Computed values

| formula | symmetry | case | method | remark | result |
|---|---|---|---|---|---|
| MnSnNi6 | Fm-3m, No. 225 | - | PBEsol | - | heat of formation -0.12 eV/atom |
| ZrPd6Bi | P4/mmm, No. 123 | Pb_Bi, 1 out of 4 | r2SCAN | - | substitution energy -0.51 eV |
| pseudo-scheelite CsO4I | - | (001) surface, 21.6 Å thick | HSE06 | - | calculated E_g 4.82 eV |
| SrCuBi | P-6m2 | (11-20) surface, 9.1 Å film | r2SCAN+rVV10+SOC | - | ionisation energy 3.39 eV |
| ZrTiSn2S8 | P2/m | Te substituting for S (next to 2 Sn and 1 Zr), 1 in 16 | r2SCAN+D3(BJ) | - | substitution energy 1.06 eV |
| WPd12In3 | P4/mmm, No. 123 | neutral V_Pd (site 3 of 5), supercell of 32 atoms | HSE06 | - | average DOS within approximately ±0.4 eV of the Fermi level 0.285 states/eV per atom |
| Pd2AgSn | Fm-3m, No. 225 | (110) surface, 4.5 Å thick | rev-vdW-DF2 | - | work function 4.70 eV |
| B2 NiAl | - | Mo_Al, 1 out of 16 | TM | - | average DOS within approximately ±0.4 eV of the Fermi level 0.553 states/eV per atom |
| Nb3S4 | P63/m, No. 176 | O_S (6-fold site), 1 out of 16 | PBEsol | - | average DOS within approximately ±0.4 eV of the Fermi level 0.411 states/eV per atom |
| Nb5Ru3 | P4/mmm, No. 123 | (110) surface, 11.2 Å thick | r2SCAN | - | average DOS within approximately ±0.2 eV of the Fermi level 0.906 states/eV per atom |
| MgPt2Al | I4/mmm | - | PBEsol | - | average DOS within approximately ±0.4 eV of the Fermi level 0.284 states/eV per atom |
| Ni5Si3 | P63/mcm, No. 193 | Fe_Ni (8-fold site), 1 out of 20 | r2SCAN | - | substitution energy 0.68 eV |
| zircon GdVO4 | - | As_O, 1 out of 24 | PBEsol+DMFT | - | largest local d moment surviving at long times in the paramagnet 0.257 μB; largest instantaneous d-shell moment m_inst 1.562 μB |
| Ga6Al2AsSb7 | P3m1, No. 156 | neutral V_Al (site 2 of 2), supercell of 48 atoms | r2SCAN+D3(BJ)-ATM | doubtful | cell spin magnetic moment 0.407 μB; largest local spin magnetic moment μ_spin 0.061 μB |
| MgIr2Sn2 | - | slab cut parallel to the (10-10) plane, ~12 Å thick, indexed on the ordered crystal's axes, outermost Ir replaced by Pt | optB88-vdW | - | calculated E_g 0.00 eV |
| stannite Cu2ZnGeTe4 | - | Ta_Cu, 1 out of 8 | r2SCAN+D3(BJ)-ATM | - | calculated HOMO-LUMO energy gap ΔE_HL 0.000 eV |